First-principles data

| crystal | space group | system | functional | remark | result |
|---|---|---|---|---|---|
| GaP | - | Pd-on-Ga substitution, charge -3, atom: P with 3 Ga at 2.30 Å and 1 Pd at 2.31 Å, 2.3 Å from the defect | PBEsol ΔSCF on r²SCAN geometries | such values missed their lab check, which had only other elements; one k-point can split like atoms by about 0.3 eV | core-level P 2p binding-energy shift (relative to the perfect crystal) -1.24 eV |
| zinc-blende InP | F-43m | Cd on In's site next to O on P's site, charge 0, atom: P with 3 In at 2.53 to 2.56 Å and 1 Cd at 2.54 Å, 2.5 Å from the defect | PBEsol ΔSCF on r²SCAN geometries | such values missed their lab check, which had only other elements; HSE06 may give another structure; one k-point can split like atoms by about 0.3 eV | core-level P 2p binding-energy shift (relative to the perfect crystal) -0.19 eV |
| 4H-CSi | - | Al-on-Si substitution next to a P-on-C substitution, 4H polytype, charge 0, on the C site with 4 Si at 1.89 Å and the Si site with 4 C at 1.88 to 1.89 Å, atom: P with 3 Si at 2.13 Å and 1 Al at 2.23 Å, part of the defect | HSE06 ΔSCF on r²SCAN geometries | such values missed their lab check, which had only other elements | core-level P 2p binding-energy shift (relative to P on Si's site at charge +1) -3.98 eV |